initially bare Ru(10-10), after adsorbing 13.1 S per nm², reaction H2S(g) → S(surface) + H2(g), 0.92 nm² cell / rev-vdW-DF2//r²SCAN+rVV10 (remark: r2SCAN+rVV10 missed its lab check; a rebuilt layer, which a real surface needn't reach; r2SCAN+rVV10's magnetism here may be an artefact) / ΔEr averaged over coverage from 0 to this value: -1.63 eV
p(2×2) asymmetric-dimer reconstruction of clean Si(100), surface Si atom (bonded to 3 Si, and to Ta of the adsorbate; 0.2 Å below the adsorbate-free surface's top heavy atom) beside intact adsorbed Ta(NtBu)(NEt2)3, adsorbed at an areal density of 0.42/nm² / r²SCAN+rVV10 (remark: at best metastable, as a reacted form is lower) / shortest Si–Si bond length: 2.33 angstrom / longest Si-Si bond distance: 2.37 angstrom / d(Si–Ta_ads): 2.92 angstrom
a-In-Ga-O (cation ratio In:Ga = 2:1), O atom (neighbours Ga at 2.07 Å (which has 6 O), In at 2.11 Å (6 O), In at 2.14 Å (6 O), In at 2.42 Å (7 O); 3.67 Å from the defect) at an O vacancy (charge +2; the missing O was bonded to 2 In and 2 Ga; nearest metals In at 1.8 Å, Ga at 2.1 Å, In at 2.2 Å, Ga at 2.6 Å and Ga at 3.4 Å) / r²SCAN ΔSCF (remark: not checked against measurements; a learned potential made the glass; includes a lasting rearrangement of the glass; without the cell's charged background, about 0.2 eV higher per unit of positive charge) / O 1s core-level binding energy shift relative to the O average in the defect-free film: -0.99 eV
amorphous Ga-Zn oxide (Ga:Zn = 1:5), O atom (bonded to 1 Ga and 2 Zn; 2.78 Å from the defect) at interstitial H (charge -1; as H on metal; nearest metals Zn at 1.7 Å, Zn at 1.7 Å, Ga at 2.9 Å, Zn at 3.2 Å and Zn at 3.2 Å) / LAK on r²SCAN geometries (remark: such values missed their lab check; a learned potential made the glass; usually not the lowest form at this charge) / C_Q (e²qQ/h) of ¹⁷O: 3.39 MHz
Fe-doped rocksalt AlN with 8.33% of the cation sites substituted, σ = 0, single SQS configuration, Al44Fe4N48 / DFT-PBEsol (remark: not checked against measurements; an electronic state is unsure) / a-axis lattice parameter: 4.051 angstrom
CoSi2 [Fm-3m], Pd on Si's site / PBEsol on r²SCAN geometries (remark: not checked against measurements) / solution energy of Pd relative to bulk Pd and bulk Si: 1.41 eV
GaSb (F-43m) with Ge replacing 1.56% of the Sb atoms (2.7×10²⁰ cm⁻³), periodic impurity array (q = 0), undoped r2SCAN+rVV10 latt. params., w/o SOC / TASK on r²SCAN geometries (remark: not checked against measurements) / ΔEV on doping (host-core aligned): 0.032 eV / spectral weight retained by the valence band edge: 99 % / projection of the VBM state onto Ge: 1.3 % / conduction-band shift ΔEc relative to the undoped crystal, aligned at the host cores: 0.004 eV / spectral weight retained by the conduction band edge: 100 % / Ge contribution to the conduction band minimum: 0.8 %
tetragonal rutile SnO2, Se-on-O substitution, neutral, Se relaxed off-center / DFT-r2SCAN / Se off-site displacement Δr: 0.59 angstrom
reactant-side complex (gas-phase protolysis, WOF4 + PH3 → WO(PH2)F3 + HF), total electron spin 0 / ωB97X-D3(BJ) / S − ΣS(free reactants) at 298 K, 1 bar: -138.7 J/(mol K) / Hirshfeld charge of the first reactant fragment: -0.23 e
4H-SiC, Hg-on-Si substitution, 4H polytype, charge +1, spin 3/2, on the hexagonal site of Si, about C3v symmetry, nucleus: Si with 4 C at 1.88 to 1.89 Å, 3.36 Å from the atom with the most spin, mean of 3 alike / PBEsol on HSE06 geometries (remark: the isotropic part lacks core polarization) / isotropic part of the ²⁹Si hyperfine tensor: 1.39 MHz / axial component b of the ²⁹Si hyperfine tensor (A∥ = a + 2b): -0.09 MHz
amorphous 1:1:2 indium-gallium-zinc oxide, Zn atom (bonded to 4 O; 2.59 Å from the defect) at interstitial H (charge -1; as a hydroxyl; nearest metals Zn at 2.4 Å, Zn at 2.5 Å, Zn at 2.6 Å, Zn at 2.7 Å and In at 2.8 Å) / LAK on r²SCAN geometries (remark: such values missed their lab check; a learned potential made the glass; it may ionize in a larger cell; metals trap two of the electrons, and in HSE06 such forms are almost never as stable as charge +1) / electric quadrupole interaction constant C_Q(⁶⁷Zn): 22.1 MHz
gas-phase dissociation AlMe3(AsH3)⁻ (in loosely held pieces) → AlMe2(AsH3)⁻ (as loosely held pieces) + CH3 / ωB97M-V//ωB97X-D3(BJ) (remark: not checked against measurements) / reaction energy for dissociation at 0 K: 3.29 eV
W2C [P-31m], O migration by the interstitial mechanism, in the fastest direction, within the (001) plane, under 1 bar of O2, as if the solution stayed dilute and no compound formed / RPBE + harmonic transition-state theory on rescaled r²SCAN geometries and vibrations (remark: not checked against measurements) / log10 permeability in atoms/(m·s) at 100 °C: 2.6 / log10 permeability in atoms/(m·s) at 400 °C: 9.1 / log10 permeability in atoms/(m·s) at 800 °C: 12.1
SiO2 on 4H-SiC(1-100), interstitial C (charge +2; 1.6 Å into the amorphous SiO2 from the interface; nearest its centre are C at 0.0 Å, O at 1.1 Å and C at 1.3 Å) in a stack / PBEsol on HSE06 geometries (remark: atoms' shifts narrowly missed their lab check; one small model of the interface; includes a wider rearrangement of the stack; atoms move off their sites) / defect-induced initial-state Si 2p core-level shift for one atom 3.4 Å from the defect center: 0.67 eV / defect-induced initial-state O 1s core-level shift for one atom 3.5 Å from the defect center: 0.97 eV / defect-induced initial-state Si 2p core-level shift for one atom 3.5 Å from the defect center: 0.70 eV
clean wurtzite ZnO(10-10), ordered monolayer of the thiol C6HF5S (R-SH → RS* + H*, R = pentafluorophenyl, H* on a surface anion) / rev-vdW-DF2 (remark: this kind of calculation missed its lab check) / most favourable monolayer density in terms of energy per molecule (of 2.39, 2.98 and 3.98): 2.98 molecules/nm²
WN [Pm-3m], Ca on W's site / RPBE on r²SCAN geometries (remark: not checked against measurements) / solution energy of Ca relative to bulk Ca and bulk W: 2.57 eV
gas-phase ion-pair formation e⁻ + Htriaz → triaz⁺ + H⁻ + e⁻, parent molecule: 1,3-diisopropyltriazene, triaz: the neutral radical of the 1,3-diisopropyltriazenido ligand / CCSD(T)//ωB97X-D3(BJ) (remark: not checked against measurements) / thermodynamic energy threshold E_thr at 0 K: 9.67 eV
hexagonal WC [P-6m2], Hf-on-W substitution / DFT-r2SCAN (remark: not checked against measurements; may not be converged with the cell's size) / solution energy of Hf relative to bulk Hf and bulk W: 0.74 eV
bare monoclinic HfO2(001), C atom (in C2H6N; bonded to 3 H and N; one of 2 alike) of reacted SiH(NMe2)3 (split into C4H13N2Si (on Hf and O) and C2H6N (on Hf)), coverage 0.95 per nm² / HSE06 ΔSCF on r²SCAN+rVV10 geometries (remark: not checked against measurements; the surface is metastable, as it has a lower form; other products may be lower) / chemical shift ΔEb of the C 1s core level relative to C with 3 H and one N as bonded neighbours in an isolated HSi(NMe2)3 molecule: -0.50 eV
the aqueous cleavage of the In-As bond of In(OH)2(H2O)-AsH2 (a cluster model of InAs) by OH⁻, no further explicit waters, etchant at 1 mol/L, hydrolysis / ωB97M-V/SMD//B3LYP-D4 (remark: this method missed its lab check; the metal has fewer neighbors than in many solids, so may react far more easily than its film; the metal may hold too few waters; with so few waters the barrier may be far off; ωB97M-V's barriers on metals are below measured ones) / gas-phase electronic energy component of the Gibbs free energy of activation at 25 °C: 90.2 kJ mol⁻¹ / implicit-solvent correction to the activation free energy at 25 °C: 20.6 kJ mol⁻¹ / vibrational zero-point term in the activation Gibbs energy at T = 25 °C: -5.9 kJ mol⁻¹ / thermal enthalpy contribution to the Gibbs free energy of activation at 25 °C: -0.8 kJ mol⁻¹ / entropy term (-TΔS) of the free energy barrier at 25 °C: 0.7 kJ mol⁻¹
gaseous CH2NMe2, name: dimethylaminomethyl radical / G0W0@ωB97X-D3(BJ)//ωB97X-D3(BJ) (remark: not checked against measurements) / EB of occupied level 7 (numbered from the HOMO, degenerate levels grouped): 14.3 eV / EB of occupied level 8 (numbered from the HOMO, degenerate levels grouped): 15.9 eV / EB of occupied level 9 (numbered from the HOMO, degenerate levels grouped): 16.3 eV / EB of occupied level 10 (numbered from the HOMO, degenerate levels grouped): 16.5 eV / EB of occupied level 11 (numbered from the HOMO, degenerate levels grouped): 19.2 eV / EB of occupied level 12 (numbered from the HOMO, degenerate levels grouped): 19.7 eV
single arsenic vacancy near the interface of fully strained In0.5Ga0.5P on (001)-oriented GaAs, 2.1 Å into the GaAs from interface 1, at a site bonded to 4 Ga, Fermi level at the VBM of GaAs, against grey As / DFT-r2SCAN (remark: one site in one model; includes a wider rearrangement of the stack; not checked against measurements) / formation energy, charge state -2: 5.10 eV
amorphous 1:3:6 indium-gallium-zinc oxide, Ga atom (bonded to 4 O; 3.72 Å from the defect) at interstitial H (charge -1; as a hydroxyl; nearest metals Zn at 2.3 Å, Zn at 2.4 Å, Ga at 2.6 Å, Zn at 2.6 Å and In at 3.0 Å) / DFT-r2SCAN (remark: not checked against measurements; a learned potential made the glass; metals trap two of the electrons, and in HSE06 such forms are almost never as stable as charge +1; includes a lasting rearrangement of the glass; without the cell's charged background, about 0.2 eV higher per unit of positive charge; with the core hole its sign may differ) / initial-state ΔBE(Ga 1s) vs. the Ga mean in the defect-free film: 0.02 eV / Ga 1s binding energy shift without final-state effects, relative to the same atom in the absence of the defect: -0.03 eV
cubic GaAs, Na-on-Ga substitution, overall spin moment 0 μB when the defect charge is 0, 1 μB when it is -1 / HISS (remark: the spin is unsure; may be a broken-symmetry spin state; such values missed their lab check) / photon energy of vertical emission on electron capture at charge 0, if radiative: 1.10 eV / optical ionization energy (vertical) for hole detrapping from charge 0: 0.62 eV
Zn at the Σ9 (114)[1-10] symmetric tilt grain boundary in bcc W, 1.17 solute atoms/nm² / DFT-PBEsol (remark: the same calculation in r2SCAN missed its lab check) / solute segregation energy from its most stable site in bulk W to the most favourable segregation site (negative for exothermic segregation): -0.86 eV
amorphous SiO2 with 4.1 OH/nm², band of the Si-O stretch of OH bonded to Ru and Si (one mode per cell) at the reacting site before the step O-H* + O-Ru(EtCp)* → (O)2Ru* + EtCpH (earlier: Ru(EtCp)(dmpd) binds at O-H and loses dmpd as Hdmpd; dmpd = 2,4-dimethylpentadienyl), slab model with a cell area of 1.5 nm² / rev-vdW-DF2 (remark: one small patch, and a learned potential made the glass) / bond length averaged over the stretching bonds: 1.668 angstrom
TaSi2 [P6222], C40 structure, in shear on (0001) along [01-10], other stresses relaxed / DFT-r2SCAN / strain normal to the shear plane at 18.8% shear strain: 1.9 % / strain normal to the shear plane at 19.2% shear strain: 1.9 % / strain normal to the shear plane at 20.1% shear strain: 1.9 % / strain normal to the shear plane at 21% shear strain: 2.0 %
rhombohedral Bi2Se3, Ce-on-Bi substitution / DD-RSH-CAM / Ce–Se nearest-neighbour bond length for charge 0: 2.96 angstrom / off-center displacement of Ce (charge state 0): 0.03 angstrom
the reaction Rh(CH2CHCHCH2)(Cp)* → Rh(cyclo[CCHCHCHCH])(CH2CHCHCH2)* + H* on Rh(111) precovered with 10.2 O per nm², 1.57 nm² cell / harmonic transition-state theory on rev-vdW-DF2 (remark: this method missed its lab check on clean surfaces' barriers; only an estimate, as no saddle converged; may be too fast, as any rise to the separated fragments isn't counted) / log10 of the probability of reaction per impinging gas molecule at 300 °C, provided the layer does not block it: 0.0
N2H4(ad) on an Ir(111) slab preloaded with 1.9 C5H4Et groups per nm², periodic surface cell of 1.61 square nanometres / optB88-vdW//rev-vdW-DF2 (remark: the same calculation in rev-vdW-DF2 missed its lab check on clean surfaces) / ΔE_ads (negative for stable adsorption): -1.34 eV
the gas-phase protolysis Ir(acac)(cod) + CH3CH(CH3)OH → Ir(CH3CH(CH3)O)(cod) + Hacac, Hacac: acetylacetone (enol), acac: acetylacetonate, cod: 1,5-cyclooctadiene / ωB97X-D3(BJ) / d(Ir-O) for the reacting bond of reactant 1: 2.06 angstrom / MBO(Ir–O) for the reacting bond in the first reactant: 0.87 / q(Ir) (Hirshfeld, reactant 1): 0.20 e / separation between the H and O atoms of the second reactant's reacting bond: 0.96 angstrom / Mayer bond order of the second reactant's reacting hydrogen–oxygen bond: 0.98
the reaction SiBrN(CH3)2* → SiN(CH3)2* + Br* on Mo/Si-terminated tetragonal MoSi2(110) / r²SCAN+rVV10//rev-vdW-DF2 (remark: the same calculation in rev-vdW-DF2 missed its lab check; the saddle has no imaginary mode on a rigid slab) / energy barrier for the surface reaction from the adsorbed initial state: 0.57 eV